Crystal	Symmetry	Case	Theory	Remark	Result
2H-copper gallium oxide	-	-	r²SCAN with spin–orbit coupling	The undoped crystal's own electrons and holes change the coefficient by 10 μV/K or more up to 10¹⁸ per cm³ at 900 K, and the second set's often at heavier doping and lower temperature too. Those values hang on the gap, and on giving electrons and holes the same relaxation time. r2SCAN usually makes a gap too narrow. HSE06 gives these bands a gap of 2.44 eV	intrinsic carrier concentration at 900 K 1.1e+17 cm⁻³
Cl4K2Pt	P4/mmm	-	r²SCAN+rVV10	-	K phonon band center 114 cm^-1; Pt phonon band center 111 cm^-1; Cl phonon band center 187 cm^-1
MgZn(SO$_{4}$)$_{2}$	P2$_{1}$/c, monoclinic	electrons	HSE06 with spin–orbit coupling	-	S (900 K, doping 1e+18 cm⁻³) -559 μV/K; S (900 K, doping 1e+19 cm⁻³) -362 μV/K; S (900 K, doping 1e+20 cm⁻³) -177 μV/K
BaIr$_{4}$S$_{8}$	C2/m, monoclinic	-	r2SCAN	-	low-frequency dielectric constant 18.1